1. Zr2HfN3(001) surface [I4/mmm], slab thickness = 6.9 Å: PBE mean nearest-neighbour distance 2.227 Å, film thickness measured between the outermost atomic centers 4.702 Å, shortest interatomic distance 2.161 Å
2. CuTi(110) surface [P4/mmm], slab thickness = 7.4 Å: LDA mean nearest-neighbour distance 2.557 Å, film thickness measured between the outermost atomic centers 5.675 Å, shortest interatomic distance 2.499 Å